Calculated properties

Formula, Symmetry, Functional, Remark, ΔH_mix relative to CsRbHgTe (F-43m) and CsRbZnTe (F-43m) [meV atom⁻¹]
Cs3Rb3Zn2HgTe3, #44, r2SCAN+D3(BJ)-ATM, doubtful: it includes the strain energy of another functional's geometry, 0.101